Task: estimate the DFT-HSE06 result for tetragonal Lu₅Se₄S (I4/mmm).
Answer: calculated band gap Eg 0.00 eV

Q: What does DFT-r2SCAN give for monoclinic InAlTe₂ (Cm) (+3% strain along the [100] axis, no transverse cell relaxation)?
A: The energy difference ΔE with respect to the unstrained lattice is 4.469 meV/atom and the longitudinal stress in uniaxial tension (+) or compression (−) is 1.415 GPa.

Q: What does HSE06+D3(BJ) give for triclinic C₉H₇Sb₃ (P1̄) (remark: doubtful: it includes the strain energy of another functional's geometry)?
A: The formation enthalpy is 0.46 eV/atom.

Task: estimate the DFT-PBEsol result for Fe2Mn7 (P-62m).
Answer: calculated band gap Eg 0.00 eV

Q: What does DFT-r2SCAN give for monoclinic RuNi₇Si₈ (Cm)?
A: The average volume per atom is 12.2 Å3/atom.

Q: What does HISS give for CsCrAs2S7 (C2) (on the lattice of CsCrP2S7)?
A: The maximum local spin moment is 2.950 μ_B.

Task: estimate the SevenNet-0 (machine-learned potential) result for orthorhombic VFeIr₂ (Pmmm).
Answer: bulk modulus K 238 GPa

Q: What does rVV10 give for orthorhombic CI₂Se₄ (Pna2₁) (at 4 gigapascals)?
A: The electron effective mass is 0.35 m0.

Task: estimate the M06-SX result for monoclinic AgSe₂O₅ (C2/c) ((001) in-plane biaxial strain of -4.5%, no out-of-plane cell relaxation).
Answer: calculated band gap Eg 0.00 eV

Task: estimate the DFT-PBEsol result for orthorhombic AgAuGa₂S₄ (P222₁).
Answer: calculated band gap Eg 0.39 eV

Q: What does DFT-r2SCAN give for orthorhombic Zr₈Co₃Cu (C222) ((010) in-plane biaxial strain of -1%)?
A: The electronic density of states near the Fermi level (within about 0.4 eV) is 1.144 states/eV per atom, the energy difference ΔE with respect to the unstrained lattice is 0.980 meV/atom and the average of the two in-plane principal stresses (tension taken as positive) is -0.824 GPa.

Task: estimate the DFT-HSE06 result for Ca2MgHg4Ga3 (P-4m2) (on the lattice of Ca2MgAu4Ga3).
Answer: electronic density of states near the Fermi level (within about 0.2 eV) 0.336 states/eV per atom

Q: What does PET-OMat-S (machine-learned potential) give for monoclinic Cd₂Pb₃O₈ (C2/m)?
A: The average volume per atom is 15.8 Å3/atom.

Task: estimate the HSE12s result for LaMgAl4 (F-43m).
Answer: electronic density of states near the Fermi level (within about 0.2 eV) 0.844 states/eV per atom

Q: What does DFT-PBEsol give for monoclinic TaNb₃P₄ (P2₁/m) (at 3 gigapascals)?
A: The average volume per atom is 15.7 Å3/atom.

Task: estimate the PET-OMat-S (machine-learned potential) result for cubic Sn₃P₄ (P4̄3m) (fixed Ge₃P₄ cell).
Answer: bulk modulus K 81 GPa

Task: estimate the rMS-RPBEl result for rhombohedral SrTiH₄ (R3̄m).
Answer: formation enthalpy -0.23 eV/atom

Task: estimate the DFT-PBEsol result for hexagonal TiAl₂ (P6₄22).
Answer: electronic density of states near the Fermi level (within about 0.2 eV) 1.254 states/eV per atom

Task: estimate the DFT (LDA) result for TiAl7 (Fm-3m).
Answer: average volume per atom 15.4 Å3/atom

Q: What does DFT-HSE06 give for AgInTe2 (I-42d)?
A: The lattice constant a is 6.530 Å, the c is 12.83 Å, the crystal density is 5.801 g/cc, the mean nearest-neighbour distance is 2.811 Å, the shortest Ag–X distance (X in the first shell) is 2.810 Å and the maximum first-shell Ag–neighbour separation r_max is 2.810 Å.
Experimentally, it has a = 6.419, c = 12.58 Å (chalcopyrite) and a density of 6.12 g/cm³ (chalcopyrite, X-ray).

Q: What does DFT-r2SCAN give for tetragonal VCo₆Ge (P4/mmm) ((001) in-plane biaxial strain of -1.5%) (remark: doubtful)?
A: The electronic density of states near the Fermi level (within about 0.2 eV) is 1.018 states/eV per atom, the spin polarization ratio near the Fermi energy is -46.30 % and the maximum local spin moment is 1.756 μ_B.

Task: estimate the DFT-r2SCAN result for cubic K₂TaAlO₆ (Fm3̄m) (uniaxial strain ∥ [001]: -4.5%).
Answer: average volume per atom 11.6 Å3/atom

Q: What does DFT-PBEsol give for SrCoCuGe2 (I-4m2) (on the lattice of SrPdCuGe2)?
A: The electronic density of states near the Fermi level (within about 0.2 eV) is 0.747 states/eV per atom, the spin polarization ratio near the Fermi energy is -23.75 % and the maximum local spin moment is 0.716 μ_B.

Task: estimate the GW (G₀W₀@HSE06) result for K2MnGeF6 (R-3) (-1% biaxial strain in the (0001) plane).
Answer: calculated band gap Eg 5.82 eV

Q: What does DFT-HSE06 give for tetragonal Ag₂CoSnS₄ (I4̄) ((001) in-plane biaxial strain of +1%)?
A: The maximum local spin moment is 2.579 μ_B, the energy difference ΔE with respect to the unstrained lattice is 0.724 meV/atom and the average of the two in-plane principal stresses (tension taken as positive) is 0.500 GPa.

Task: estimate the DFT-PBEsol result for Co2WAl2 (I4/mmm).
Answer: crystal density 8.919 g/cc, mean nearest-neighbour distance 2.401 Å, lattice constant a 3.495 Å, c 10.85 Å and mean distance between the aluminum site and the 5 closest atoms 2.329 Å

Task: estimate the DFT-r2SCAN result for Sr3NbN3 (Cmcm).
Answer: θD from elastic constants 351.2 K

Task: estimate the r2SCAN+D3(BJ) result for monoclinic WO₂ (C2/c).
Answer: electronic density of states near the Fermi level (within about 0.2 eV) 0.307 states/eV per atom

Q: What does DFT-PBEsol give for CsMnBr3 (P63/mmc) (-1% biaxial strain in the (0001) plane) (remark: not the ground state)?
A: The electron effective mass is 1.31 m0.

Task: estimate the optB88-vdW result for rhombohedral SrMg₂Au₂Al₂ (R3̄m).
Answer: electronic density of states near the Fermi level (within about 0.2 eV) 0.528 states/eV per atom

Task: estimate the DFT-PBEsol result for Ce2Co2SiGeH2 (P4mm).
Answer: average volume per atom 14.0 Å3/atom

Q: What does MGGAC give for C4H10 (P21/c) (-3.6% biaxial strain in the (001) plane)?
A: The electron effective mass is 2.22 m0.